First-principles data

optB88-vdW predicts that MgSiO$_{3}$ (C2/m, monoclinic) (+1.6% isotropic strain within the (001) plane) has an elastic strain energy of 4.720 meV per atom and a mean in-plane stress (negative in compression) of 4.503 GPa. TPSS gives Mn$_{2}$N (P6$_{3}$/mmc, hexagonal) an average volume per atom of 8.7 Å³ per atom.